Formula  Symmetry  experiment  Functional  Result
hexagonal Be3Se4Zn  P6_3mc  -  r²SCAN+rVV10  ρ_calc 4.62 g/cm³; energy above the convex hull of competing phases 22 meV per atom; cohesive energy per atom 3.91 eV atom⁻¹
trigonal C3Ta2Y  P-3m1  -  DFT (r2SCAN)  ρ_calc 10.86 g/cm³; energy above the convex hull of competing phases -10 meV per atom; cohesive energy per atom 7.79 eV atom⁻¹; total DOS at the Fermi energy 0.25 per eV per atom
rhombohedral HgNiO3  R-3  -  r²SCAN+U  ρ_calc 8.96 g/cm³; energy above the convex hull of competing phases 155 meV per atom
cubic CN7Ti8  Fm-3m  -  DFT (r2SCAN)  ρ_calc 5.36 g/cm³; energy above the convex hull of competing phases 1 meV per atom; cohesive energy per atom 6.75 eV atom⁻¹; total DOS at the Fermi energy 0.38 per eV per atom
rhombohedral O12Sc6Te  R-3  -  DFT (r2SCAN)  ρ_calc 3.50 g/cm³; cohesive energy per atom 6.17 eV atom⁻¹
baddeleyite-type TiO2  P21/c  density 4.72 g/cm³ (akaogiite); TiO2 (phase not stated): cohesive energy 6.45 eV per atom (heats of formation)  r²SCAN+rVV10  ρ_calc 4.61 g/cm³; energy above the convex hull of competing phases 27 meV per atom; cohesive energy per atom 6.89 eV atom⁻¹
monoclinic O4TeZn  P2/c  -  DFT (r2SCAN)  ρ_calc 6.38 g/cm³; energy above the convex hull of competing phases -19 meV per atom; cohesive energy per atom 3.77 eV atom⁻¹
triclinic Ir2Te5  P1  -  r²SCAN+rVV10  ρ_calc 10.02 g/cm³; energy above the convex hull of competing phases 28 meV per atom; cohesive energy per atom 4.24 eV atom⁻¹; total DOS at the Fermi energy 0.43 per eV per atom
tetragonal Ag2BeO4Si  I-4  -  DFT (PBEsol)  ρ_calc 5.99 g/cm³; energy above the convex hull of competing phases 48 meV per atom
rhombohedral Ag3HgO4V  R3m  -  DFT (r2SCAN)  ρ_calc 6.43 g/cm³; energy above the convex hull of competing phases 40 meV per atom; cohesive energy per atom 3.93 eV atom⁻¹
rhombohedral C4Ca5Nb2O6Zr3  R-3m  -  DFT (r2SCAN)  ρ_calc 5.21 g/cm³; energy above the convex hull of competing phases 50 meV per atom; cohesive energy per atom 6.62 eV atom⁻¹; total DOS at the Fermi energy 0.16 per eV per atom
Ti5N2  C2/c  -  DFT (r2SCAN)  ρ_calc 4.83 g/cm³; energy above the convex hull of competing phases 30 meV per atom; cohesive energy per atom 5.93 eV atom⁻¹; total DOS at the Fermi energy 0.52 per eV per atom
CaSc2Se4  P2/m  -  r²SCAN+rVV10  ρ_calc 4.22 g/cm³; energy above the convex hull of competing phases 13 meV per atom; cohesive energy per atom 5.13 eV atom⁻¹
triclinic Hg2O16SeSm2W3  P1  -  r²SCAN+rVV10  ρ_calc 7.04 g/cm³; energy above the convex hull of competing phases 56 meV per atom
cubic hafnium carbodiimide  Pn-3m  -  DFT (r2SCAN)  ρ_calc 2.09 g/cm³; energy above the convex hull of competing phases 196 meV per atom; cohesive energy per atom 6.28 eV atom⁻¹
ReIrB4  Pmma  -  DFT (r2SCAN)  ρ_calc 12.73 g/cm³; cohesive energy per atom 6.84 eV atom⁻¹; total DOS at the Fermi energy 0.271 per eV per atom
rhombohedral EuO8P2Sr2  R-3m  -  r²SCAN+rVV10  ρ_calc 5.25 g/cm³; energy above the convex hull of competing phases 10 meV per atom; cohesive energy per atom 5.96 eV atom⁻¹
trigonal S2Sb  P-3m1  -  r²SCAN+rVV10  ρ_calc 4.38 g/cm³; cohesive energy per atom 3.13 eV atom⁻¹; total DOS at the Fermi energy 0.538 per eV per atom
trigonal BiGeTe4  P-3m1  -  DFT (r2SCAN)  ρ_calc 6.68 g/cm³; energy above the convex hull of competing phases 80 meV per atom; cohesive energy per atom 2.62 eV atom⁻¹
cubic BaFeO3  -  BaFeO3 (perovskite type): density 6.303 g/cm³ (X-ray cell volume)  r²SCAN+U  ρ_calc 6.44 g/cm³; energy above the convex hull of competing phases 47 meV per atom; total DOS at the Fermi energy 0.17 per eV per atom
rhombohedral BaFe3PtSb12  R-3  -  DFT (r2SCAN)  ρ_calc 8.24 g/cm³; energy above the convex hull of competing phases 17 meV per atom; cohesive energy per atom 3.32 eV atom⁻¹
hexagonal Bi2GaRh3  P-62m  -  DFT (r2SCAN)  ρ_calc 10.93 g/cm³; energy above the convex hull of competing phases 227 meV per atom; cohesive energy per atom 4.08 eV atom⁻¹; total DOS at the Fermi energy 0.38 per eV per atom
tetragonal AsInPd5  P4/mmm  -  DFT (r2SCAN)  ρ_calc 10.59 g/cm³; energy above the convex hull of competing phases -44 meV per atom; cohesive energy per atom 4.21 eV atom⁻¹; total DOS at the Fermi energy 0.15 per eV per atom
monoclinic calcium bismuth tantalate  C2/m  -  r²SCAN+rVV10  ρ_calc 8.55 g/cm³; energy above the convex hull of competing phases 47 meV per atom; cohesive energy per atom 6.16 eV atom⁻¹